Simulation summary

- amorphous-phase InGaZnO4, Zn atom (bonded to 4 O at 1.91 to 2.03 Å), quenched structure 4, no defects: r2SCAN with semicore states (remark: such values missed their lab check; a learned potential made the glass) zinc-67 quadrupolar coupling C_Q 17.0 MHz